DFT results

Calculations on Sc2OCl2 (space group C2/m) with r2SCAN+rVV10 shifted to the HSE06 gap yield a refractive index at 589 nm in a direction 22° from the a axis of 2.18, a refractive index (589 nm, 29° from c) of 2.36 and a refractive index along the b axis at 589 nm of 3.23.
With r2SCAN, we obtain for Ba2Cu4SnGe3 (space group P-4m2) an average volume of barium atoms by Bader partitioning of 24.7 Å3, an average volume of copper atoms by Bader partitioning of 16.6 Å3, an average volume of tin atoms by Bader partitioning of 24.2 Å3 and an average volume of germanium atoms by Bader partitioning of 22.5 Å3.
With r2SCAN+rVV10, we obtain for La6Sb2As3Te (space group C2/m) a shortest La–As bond length of 3.07 angstrom, a shortest La–Sb bond length of 3.22 angstrom and a shortest La–Te bond length of 3.27 angstrom.
With r2SCAN+U+rVV10, we obtain for Cs3CoI5 (space group Pnma) a main component V_zz of the EFG tensor at Co of 1.62 ×10²¹ V/m², an electric field gradient asymmetry η at the cobalt nucleus of 0.17, an absolute value of eQV_zz/h at the cobalt nucleus of 16.4 MHz and a highest nuclear quadrupole resonance frequency of cobalt of 3.51 MHz.
Calculations on C14H9BrO3S (space group P21) with HSE06 yield a computed E_g^dir of 2.75 eV and a computed energy gap including spin-orbit interaction of 2.75 eV.
Calculations on C12H11CuIN3O (space group P-1) with HSE06 yield a computed E_g^dir of 2.82 eV, a computed energy gap including spin-orbit interaction of 2.77 eV and a computed smallest direct gap including spin–orbit coupling (SOC) of 2.77 eV.
With r2SCAN, we obtain for NaRu(PO4)2 (space group R-3) an absolute value of eQV_zz/h at the ruthenium nucleus of 21.9 MHz, a highest nuclear quadrupole resonance frequency of ruthenium of 6.41 MHz, a main component V_zz of the EFG tensor at P of -5.25 ×10²¹ V/m² and an electric field gradient asymmetry η at the phosphorus nucleus of 0.01.
With r2SCAN+rVV10, we obtain for RbAgPu2Br8 (space group P2/m) an energy above the convex hull of 85 meV/atom, a cohesive energy per atom of 3.57 eV atom⁻¹, a calculated density of 5.21 g/cm3 and a formation energy with SOC of -1.610 eV atom⁻¹.